HSE run on 4H-silicon carbide [P6_3mc], Fe at the Si position (site 2 of 2), 1 in 16 (remark: doubtful: it includes the strain energy of another functional's geometry) finished: ΔE_sub = 4.35 eV
r²SCAN run on Mg2NbRh4In [P4/mmm], Au at the Rh position, 1 in 16 finished: ΔE_sub = 1.26 eV
HSE run on CaRuBN [P4/nmm], (100) slab, 5.4 Å film (remark: doubtful: it includes the strain energy of another functional's geometry) finished: γ_surf = 1.65 J/m2
GGA-PBEsol run on SrCaAg [I4mm] finished: elastic stiffness constant C13 = 16.34 GPa, elastic stiffness constant C33 = 37.43 GPa, elastic stiffness constant C44 = 14.94 GPa, Poisson's ratio (Voigt–Reuss–Hill average) = 0.276, vL (polycrystal) = 3.256 km s⁻¹, transverse acoustic velocity vT in polycrystalline form = 1.811 km s⁻¹
HSE run on Co2Pd2Ni5 [C2/m], (100) surface, 5.1 Å film finished: calculated VBM–CBM gap = 0.00 eV
HISS run on CoAu2Ga2 [P3m1] finished: electronic density of states near the Fermi level (within about 0.4 eV) = 0.228 states/eV per atom, electron spin polarization in an energy window around EF = -6.18 %, largest local magnetic moment (spin contribution) = 1.986 μ_B
GGA-PBEsol run on ZnBi2F8 [C2/m], (010) slab, 11.0 Å film finished: calculated direct band gap = 4.370 eV
SevenNet-l3i5 (machine-learned potential) run on Cs2CuAuCl6 [I4/mmm], F at the Cl position (next to 1 Au), 1 in 18 finished: ΔE_sub = -1.08 eV
r²SCAN+SOC run on In9Sn2Bi [P4/mmm], neutral Sn-on-In antisite defect (site 1 of 4), 24-atom cell finished: electronic density of states near the Fermi level (within about 0.4 eV) = 0.490 states/eV per atom
GGA-PBEsol run on Pt5Ni [P-62m], (10-10) slab, 16.3 Å film finished: electronic density of states near the Fermi level (within about 0.2 eV) = 1.844 states/eV per atom, electron spin polarization in an energy window around EF = -13.37 %, largest local magnetic moment (spin contribution) = 0.638 μ_B
GGA-PBEsol run on D022 vanadium trialuminide [I4/mmm], Be at the Al position (site 2 of 2), 1 in 27 finished: electronic density of states near the Fermi level (within about 0.4 eV) = 0.322 states/eV per atom
HSE12s run on Pt2PdTe6 [P-31m], (11-20) slab, 10.5 Å film finished: calculated VBM–CBM gap = 0.00 eV
r²SCAN+SOC run on Ti6CuAl2 [P-62m] finished: formation enthalpy = -0.23 eV/atom
vdW-DF-cx run on V2ReMoS8 [Pmm2], neutral S vacancy defect (next to 2 Mo and 1 V), 24-atom cell, from the pure elements (remark: doubtful: it includes the strain energy of another functional's geometry) finished: formation energy = 3.41 eV
r²SCAN run on Ta5W2CN6 [P3m1], O at the N position (site 3 of 6), 4.17% O finished: cell length a = 2.936 Å, c-axis lattice parameter = 20.08 Å, ⟨dNN⟩ (dopant site, 6-fold coordination) = 2.263 Å, ΔV/V (per-atom volumes) = 0.095 %
MACE-MPA-0 (machine-learned potential) run on CuAuO2 [P6_3/mmc] finished: formation enthalpy = -0.45 eV/atom
r²SCAN run on NbRuNiAl [F-43m], Fe at the Ru position, 1 in 8 finished: cell length a = 6.080 Å, ⟨dNN⟩ (dopant site, 8-fold coordination) = 2.594 Å, ΔV/V (per-atom volumes) = 0.045 %
r²SCAN+rVV10 run on TaNb2WCo8 [P3m1], neutral Co vacancy defect (site 2 of 4), 36-atom cell, from the pure elements (remark: doubtful: the cells may be in different spin or electronic states, so their differences needn't come from the stated change) finished: formation energy = -0.59 eV
r²SCAN+D3(BJ)-ATM run on Ti5Si3O [P6_3/mcm] finished: formation enthalpy = -1.35 eV/atom
rVV10 run on Sn3PtS4Se4 [P3m1], neutral Sn-on-Se antisite defect (site 4 of 4), 48-atom cell, from the pure elements finished: formation energy = 0.44 eV
r²SCAN run on Mg4FeRh5 [P4/mmm], Pt at the Rh position (site 2 of 3), 5% Pt (remark: doubtful) finished: electronic density of states near the Fermi level (within about 0.4 eV) = 0.460 states/eV per atom
r²SCAN+D3(BJ) run on VSn2PtS8 [Cm], two-dimensional crystal, 2 layers finished: cleavage energy Ecl = 0.32 J/m2
r²SCAN run on ordered HfAs0.5P0.5 [R3m], (11-20) slab, 9.1 Å film finished: electronic density of states near the Fermi level (within about 0.2 eV) = 0.411 states/eV per atom
LDA run on SrCaZr2O6 [Pmn21] finished: calculated VBM–CBM gap = 3.86 eV
HSE run on IrRhZnAl [F-43m], (110) surface, 4.2 Å film (remark: doubtful: it includes the strain energy of another functional's geometry) finished: γ_surf = 2.28 J/m2
HSE run on B5P2As2Sb [Imm2] finished: calculated widest band gap in the vicinity of the Fermi level = 1.088 eV, calculated HOMO-LUMO gap = 1.088 eV
HSE12s run on Zr2O [P4_2/mnm] finished: calculated VBM–CBM gap = 0.00 eV
vdW-DF-C09 run on AgCuAl [P2_1/m], (010) slab, 6.6 Å film finished: γ_surf = 1.43 J/m2
GGA-PBEsol run on WTi2O6 [P-31m], (10-10) slab, 17.2 Å film (remark: doubtful) finished: γ_surf = 1.40 J/m2
GGA-PBEsol run on Ni2Sn3 [R-3c], (10-11) surface, 10.5 Å film finished: workfunction = 4.24 eV
r²SCAN run on Sc3RuAg2, (110) film, about 9 Å thick (on the ordered crystal's own axes) finished: workfunction = 3.75 eV
HSE run on In2Ga5As2Sb5 [Imm2] finished: calculated widest band gap in the vicinity of the Fermi level = 0.297 eV, calculated HOMO-LUMO gap = 0.297 eV